DFT results

- Au on Ti's site in amorphous Ti47N33O20, mean over sites: r2SCAN (remark: a learned potential made the glass) Bader charge of Au -0.51 e, Bader volume of Au 19.5 Å³, magnetic moment of Au 0 μB, distance from Au to its nearest atom 2.23 Å
- Au atom dissolved interstitially in amorphous La2O3, charge state q = -1, lowest-energy site per supercell, averaged over supercells: r2SCAN (remark: a learned potential made the glass) Bader charge of Au -0.70 e, net spin moment 0.0 μB
- Au atom dissolved interstitially in amorphous Ru46W28N26, initially placed in the largest voids and relaxed, averaged over sites: r2SCAN (remark: a learned potential made the glass) Bader charge of Au (at rest) -0.45 e, Bader volume of Au (at rest) 19.6 Å³, magnetic moment of Au (at rest) 0 μB, distance from Au to its nearest atom (at rest) 2.54 Å